[LAK] InScSTe2, free-standing 2D crystal, isotropic in-plane strain of +2% (remark: doubtful): IP = 5.5 eV
[PBE+D3(BJ)] Sb2Te3, free-standing 2D crystal, isotropic in-plane strain of -3%: IP = 4.5 eV
[PBEsol] WMoSeS2Te, free-standing 2D crystal, +0.8% uniaxial strain along the shortest lattice vector (remark: doubtful): IP = 5.9 eV
[r2SCAN+rVV10] GeSe, sheet: IP = 4.4 eV
[PBE] SnSSe, free-standing 2D crystal (remark: doubtful): IP = 6.1 eV
[HSE06] GeSb2S4, sheet (remark: doubtful: the step to a band edge, which was taken from another method's bands, may not hold here): IP = 5.1 eV
[HSE06@PBE] As2Se3, free-standing 2D crystal, isotropic in-plane strain of +0.8%: IP = 5.7 eV
[LDA] WMoS4, free-standing 2D crystal, isotropic in-plane strain of +1%: IP = 6.1 eV
[PBE] HgBr2, sheet: IP = 7.0 eV
[TPSS] SnS2, free-standing 2D crystal: IP = 6.9 eV
[HSE06@PBE] InSe, free-standing 2D crystal: IP = 6.4 eV
[PBEsol] HAlO2, free-standing 2D crystal, in-plane uniaxial ε = +2.4%, ⊥ shortest lattice translation, other dimensions kept constant: IP = 5.8 eV
[r2SCAN] W2S3Se, free-standing 2D crystal (remark: doubtful): IP = 5.5 eV
[PBE] GeBi2Te4, free-standing 2D crystal, +1% uniaxial strain along the shortest lattice vector (remark: doubtful): IP = 4.6 eV
[PBEsol] GaTe, sheet, -1% biaxial strain in its plane: IP = 5.4 eV
[r2SCAN+rVV10] GeSc2Se4, free-standing 2D crystal (remark: doubtful): IP = 5.3 eV
[PBE] MoS2, free-standing 2D crystal, -0.8% in-plane uniaxial strain perpendicular to the shortest lattice vector: IP = 5.9 eV
[PBE+D2] Al6Se5S, free-standing 2D crystal, isotropic in-plane strain of +2%: IP = 5.8 eV
[revPBE] BiSb5Te9, free-standing 2D crystal, -2% in-plane uniaxial strain perpendicular to the shortest lattice vector: IP = 4.9 eV
[HSE06] GaTeCl, free-standing 2D crystal: IP = 7.2 eV
[LDA] BiSbSe3, sheet, +1% uniaxial strain along a shortest lattice vector (remark: doubtful): IP = 6.0 eV
[WC] CdHgBr4, free-standing 2D crystal: IP = 7.0 eV
[revPBE] WSe2, free-standing 2D crystal: IP = 5.0 eV
[PBE+D3(BJ)] MgCdCl4, free-standing 2D crystal, in-plane uniaxial ε = +2%, ⊥ shortest lattice translation, other dimensions kept constant: IP = 8.0 eV